Compound	Case	Functional	Ionization potential (IP) [eV]
hafnium disulfide (HfS2)	atomically thin sheet	HSEsol	7.0
tantalum rhodium sulfide (TaRhS4)	atomically thin sheet	r²SCAN+SOC	6.2